A freestanding sheet of monoclinic Hf2PS2Cl (space group Pm) (number of layers: 1) was studied in PBE+D3(BJ) (remark: doubtful), where its E_vac − E_CBM equals 5.14 eV.

Within GGA-PBEsol, the (0001) surface of hexagonal close-packed Rh (6.5 Å thick film) is found to have a vacuum work function of 5.40 eV. When Rh (Fm-3m) is measured, the work function is 5.03 eV (photoelectric).

A substitutional germanium impurity at the gallium site (Ge_Ga) in trigonal scandium indium gallium oxide ScInGa2O6 (space group P-3m1) (1 of 6 replaced) was studied in GGA-PBEsol, where its substitution energy equals 1.72 eV.

Within HSE, a freestanding sheet of trigonal platinum sulfide PtS2 (space group P-3m1) (number of layers: 1) is found to have a calculated lowest direct bandgap of 2.870 eV.